Computed values

At the r2SCAN+rVV10 level, LiEuSb (space group Pnma) shows a ρ of 6.07 g/cm^3, a decomposition energy (negative if stable) of -69 meV atom⁻¹, a cohesive energy of 3.39 eV/atom and a D(E<sub>F</sub>) of 0.15 per eV per atom.